Computed values

tetragonal Ba2H6Rh(103) surface [I4/mmm], another cut by r2SCAN => surface energy σ 0.56 J m⁻²